Calculated properties

Q: What does r2SCAN meta-GGA give for FrCm(SeO4)2 [P-3]?
A: The electrons per atom (filled shells, Cm 6d) is 1.1, the band centre from the valence band top (filled shells, Cm 6d) is -3.78 eV, the electrons per atom (filled shells, Cm 5f) is 7.1, the band centre from the valence band top (filled shells, Cm 5f) is -0.59 eV, the electrons per atom (filled shells, Se 4p) is 1.4 and the band centre from the valence band top (filled shells, Se 4p) is -5.75 eV.

Q: What does r2SCAN meta-GGA give for La2SiC [P1]?
A: The electrons per atom (filled shells, La 5d) is 2.0, the band centre from the Fermi level (filled shells, La 5d) is -2.17 eV, the electrons per atom (filled shells, La 4f) is 0.2, the band centre from the Fermi level (filled shells, La 4f) is -1.45 eV, the electrons per atom (filled shells, Si 3p) is 3.0 and the band centre from the Fermi level (filled shells, Si 3p) is -1.40 eV.

Task: estimate the r2SCAN meta-GGA result for TaNi4Ga [C2/m].
Answer: electrons per atom (filled shells, Ta 5d) 4.2, band centre from the Fermi level (filled shells, Ta 5d) -3.17 eV, electrons per atom (filled shells, Ni 3d) 8.8, band centre from the Fermi level (filled shells, Ni 3d) -2.03 eV, electrons per atom (filled shells, Ga 4s) 1.2 and band centre from the Fermi level (filled shells, Ga 4s) -7.88 eV

Task: estimate the r2SCAN+U result for KMnHP3O10 [P-1].
Answer: electrons per atom (filled shells, K 3p) 6.0, band centre from the valence band top (filled shells, K 3p) -11.66 eV, electrons per atom (filled shells, Mn 3d) 4.8, band centre from the valence band top (filled shells, Mn 3d) -3.67 eV, electrons per atom (filled shells, H 1s) 0.4 and band centre from the valence band top (filled shells, H 1s) -8.30 eV

Task: estimate the r2SCAN+U result for K2InPuO6 [Fm-3m].
Answer: electrons per atom (filled shells, Pu 6d) 1.7, band centre from the valence band top (filled shells, Pu 6d) -2.96 eV, electrons per atom (filled shells, Pu 5f) 4.7, band centre from the valence band top (filled shells, Pu 5f) -1.92 eV, electrons per atom (filled shells, O 2p) 4.7 and band centre from the valence band top (filled shells, O 2p) -1.85 eV

Task: estimate the r2SCAN meta-GGA result for ScNiIr2 [P4/mmm].
Answer: electrons per atom (filled shells, Sc 3d) 2.0, band centre from the Fermi level (filled shells, Sc 3d) -2.82 eV, electrons per atom (filled shells, Ni 3d) 8.8, band centre from the Fermi level (filled shells, Ni 3d) -1.85 eV, electrons per atom (filled shells, Ir 5d) 8.0 and band centre from the Fermi level (filled shells, Ir 5d) -2.94 eV

Task: estimate the r2SCAN meta-GGA result for KNOF2 [Pnma].
Answer: electrons per atom (filled shells, F 2p) 5.6 and band centre from the valence band top (filled shells, F 2p) -0.69 eV

Q: What does r2SCAN+rVV10 give for C12H6N4O2S2 [P2_1/c]?
A: The electrons per atom (filled shells, C 2p) is 2.5, the band centre from the valence band top (filled shells, C 2p) is -5.22 eV, the electrons per atom (filled shells, H 1s) is 0.7, the band centre from the valence band top (filled shells, H 1s) is -6.48 eV, the electrons per atom (filled shells, O 2p) is 3.9 and the band centre from the valence band top (filled shells, O 2p) is -6.50 eV.

Q: What does r2SCAN+rVV10 give for AsPO4 [P21/m]?
A: The electrons per atom (filled shells, O 2p) is 5.0 and the band centre from the valence band top (filled shells, O 2p) is -3.38 eV.

Task: estimate the r2SCAN+U+rVV10 result for MgV8O20 [Pm].
Answer: electrons per atom (filled shells, V 3d) 2.9, band centre from the Fermi level (filled shells, V 3d) -4.95 eV, electrons per atom (filled shells, O 2p) 4.7 and band centre from the Fermi level (filled shells, O 2p) -4.32 eV

Task: estimate the r2SCAN meta-GGA result for Zr2Co2Al [P4/mbm].
Answer: electrons per atom (filled shells, Zr 4d) 3.2, band centre from the Fermi level (filled shells, Zr 4d) -2.19 eV, electrons per atom (filled shells, Co 3d) 7.8, band centre from the Fermi level (filled shells, Co 3d) -2.16 eV, electrons per atom (filled shells, Al 3p) 2.4 and band centre from the Fermi level (filled shells, Al 3p) -2.54 eV

Q: What does r2SCAN+U give for La3Ti4O12 [Amm2]?
A: The electrons per atom (filled shells, La 5d) is 1.1, the band centre from the Fermi level (filled shells, La 5d) is -5.84 eV, the electrons per atom (filled shells, La 4f) is 0.2, the band centre from the Fermi level (filled shells, La 4f) is -4.73 eV, the electrons per atom (filled shells, Ti 3d) is 1.9 and the band centre from the Fermi level (filled shells, Ti 3d) is -5.92 eV.

Task: estimate the r2SCAN+rVV10 result for PbBiBS4 [P21].
Answer: electrons per atom (filled shells, Pb 6s) 1.9, band centre from the valence band top (filled shells, Pb 6s) -6.59 eV, electrons per atom (filled shells, Pb 6p) 1.5, electrons per atom (filled shells, Bi 6s) 1.9, band centre from the valence band top (filled shells, Bi 6s) -9.79 eV and electrons per atom (filled shells, Bi 6p) 2.2

Task: estimate the r2SCAN meta-GGA result for Sc2RuCuGa4 [Amm2].
Answer: electrons per atom (filled shells, Ga 4s) 1.1, band centre from the Fermi level (filled shells, Ga 4s) -6.78 eV, electrons per atom (filled shells, Ga 4p) 2.4 and band centre from the Fermi level (filled shells, Ga 4p) -3.16 eV

Q: What does r2SCAN meta-GGA give for Ti3TaIn2 [P4/mmm]?
A: The electrons per atom (filled shells, Ti 3d) is 2.9, the band centre from the Fermi level (filled shells, Ti 3d) is -1.30 eV, the electrons per atom (filled shells, Ta 5d) is 4.2, the band centre from the Fermi level (filled shells, Ta 5d) is -1.49 eV, the electrons per atom (filled shells, In 5s) is 1.1 and the band centre from the Fermi level (filled shells, In 5s) is -6.19 eV.

Q: What does r2SCAN+U give for PbUCl6 [P-31c]?
A: The electrons per atom (filled shells, Cl 3p) is 5.3 and the band centre from the valence band top (filled shells, Cl 3p) is -2.40 eV.

Task: estimate the r2SCAN meta-GGA result for Sc3Ni8Rh [R3m].
Answer: electrons per atom (filled shells, Sc 3d) 1.9, band centre from the Fermi level (filled shells, Sc 3d) -2.39 eV, electrons per atom (filled shells, Ni 3d) 8.8, band centre from the Fermi level (filled shells, Ni 3d) -2.05 eV, electrons per atom (filled shells, Rh 4d) 8.5 and band centre from the Fermi level (filled shells, Rh 4d) -2.21 eV

Q: What does r2SCAN+rVV10 give for C10H16Cu2I2NP [P-1]?
A: The electrons per atom (filled shells, C 2p) is 2.9, the band centre from the valence band top (filled shells, C 2p) is -5.86 eV, the electrons per atom (filled shells, P 3p) is 2.7, the band centre from the valence band top (filled shells, P 3p) is -4.48 eV, the electrons per atom (filled shells, I 5p) is 5.5 and the band centre from the valence band top (filled shells, I 5p) is -2.41 eV.

Task: estimate the r2SCAN meta-GGA result for GaTi4Se4S4 [F-43m].
Answer: electrons per atom (filled shells, Ga 4s) 1.0, band centre from the valence band top (filled shells, Ga 4s) -8.11 eV, electrons per atom (filled shells, Ga 4p) 1.7, electrons per atom (filled shells, Ti 3d) 2.7, band centre from the valence band top (filled shells, Ti 3d) -2.81 eV and electrons per atom (filled shells, Se 4p) 4.6

Q: What does r2SCAN meta-GGA give for YTa2Ga2 [I4/mmm]?
A: The electrons per atom (filled shells, Y 4d) is 2.0, the band centre from the Fermi level (filled shells, Y 4d) is -1.78 eV, the electrons per atom (filled shells, Ta 5d) is 4.0, the band centre from the Fermi level (filled shells, Ta 5d) is -1.61 eV, the electrons per atom (filled shells, Ga 4s) is 1.1 and the band centre from the Fermi level (filled shells, Ga 4s) is -6.84 eV.

Task: estimate the r2SCAN+rVV10 result for C11H14N2O4 [P2_1].
Answer: electrons per atom (filled shells, N 2p) 3.4 and band centre from the valence band top (filled shells, N 2p) -4.95 eV

Q: What does r2SCAN meta-GGA give for Ti3VN4 [Pm-3m]?
A: The electrons per atom (filled shells, Ti 3d) is 2.4, the band centre from the Fermi level (filled shells, Ti 3d) is -4.23 eV, the electrons per atom (filled shells, V 3d) is 3.5, the band centre from the Fermi level (filled shells, V 3d) is -2.97 eV, the electrons per atom (filled shells, N 2p) is 4.2 and the band centre from the Fermi level (filled shells, N 2p) is -5.49 eV.

Task: estimate the r2SCAN meta-GGA result for Y3Rh9In3Si2 [P-62m].
Answer: electrons per atom (filled shells, Y 4d) 1.9, band centre from the Fermi level (filled shells, Y 4d) -2.63 eV, electrons per atom (filled shells, Rh 4d) 8.4, band centre from the Fermi level (filled shells, Rh 4d) -2.37 eV, electrons per atom (filled shells, In 5s) 1.1 and band centre from the Fermi level (filled shells, In 5s) -6.35 eV

Task: estimate the r2SCAN meta-GGA result for Zr3Cu9Al2 [Immm].
Answer: electrons per atom (filled shells, Zr 4d) 3.2, band centre from the Fermi level (filled shells, Zr 4d) -2.22 eV, electrons per atom (filled shells, Cu 3d) 9.7, band centre from the Fermi level (filled shells, Cu 3d) -3.40 eV, electrons per atom (filled shells, Al 3p) 2.7 and band centre from the Fermi level (filled shells, Al 3p) -3.43 eV